{"compound": "gaseous NiCl2(NCMe)⁻", "system": "doublet, in loosely held pieces, anion of: (acetonitrile)dichloronickel", "method": "ωB97X-D3(BJ)", "minimum interatomic separation between Ni and Cl [angstrom]": 2.154, "distance between Ni and N [angstrom]": 5.863}
{"compound": "gaseous AlMe2(SMe)⁻", "system": "doublet, anion of: (methanethiolato)dimethylaluminium", "method": "ωB97X-D3(BJ)", "q_Hirshfeld(Al) [e]": 0.07, "Hirshfeld partial charge on each Me ligand [e]": -0.34, "Hirshfeld charge on the methanethiolato ligand [e]": -0.40, "spin population (Hirshfeld) of the aluminum atom": 0.73, "Hirshfeld spin population on each methyl ligand": 0.09, "Hirshfeld spin population on the methanethiolato ligand": 0.10}
{"compound": "Mg2Ir5AlB2", "space_group": "P4/mbm", "method": "r2SCAN", "a [angstrom]": 9.389, "unit-cell parameter c [angstrom]": 2.918}
{"compound": "clean (111) surface of copper", "system": "tetrakis(dimethylamido)hafnium adsorbed on a full inhibitor layer of pyridine (bound by pyridine → C5H4N* + ½ H2; 4.7 per nm²), 1.48 nm² periodic slab model", "method": "transition-state theory on optB88-vdW//r²SCAN+rVV10", "remark": "not checked against measurements; with estimated vibrations", "log10 of the rate constant for non-dissociative desorption in s⁻¹ at 150 °C": 10.7, "log10 of the rate constant for non-dissociative desorption in s⁻¹ at 250 °C": 12.3}
{"compound": "cerium-doped tetragonal-phase HfO2 (P42/nmc), doping level 12.5% of cation sites", "system": "no applied stress, one SQS realization with cell contents Hf28Ce4O64", "method": "r2SCAN", "remark": "not checked against measurements; the tetragonal cell is distorted, and is tetragonal only on average", "ε∞ (mean)": 5.06}
{"compound": "adsorbed CHCHCHCHCCH on N/Ti-terminated TiN(100)", "method": "optB88-vdW//rev-vdW-DF2", "remark": "the same calculation in rev-vdW-DF2 missed its lab check", "formation energy with CH4(g) and H2(g) as reference states [eV]": 8.35}
{"compound": "H2O on (131)-oriented C54 TiSi2 with a mixed Si/Ti terminating layer (crystal axes chosen so that a < b < c)", "method": "detailed balance with unit sticking on optB88-vdW//rev-vdW-DF2", "remark": "the same calculation in rev-vdW-DF2 missed its lab check on binding energies", "log10 of the desorption rate constant in s⁻¹ at 200 °C": 3.8, "log10 of the desorption rate constant in s⁻¹ at 300 °C": 5.7, "log10 of the desorption rate constant in s⁻¹ at 400 °C": 7.0}
{"compound": "the gas-phase dissociative electron attachment e⁻ + AlMe2(nBu) → AlMe2⁻ + nBu", "method": "CCSD(T)//ωB97X-D3(BJ)", "remark": "not checked against measurements", "minimum energy thermochemically required for the reaction at 0 K [eV]": 2.39}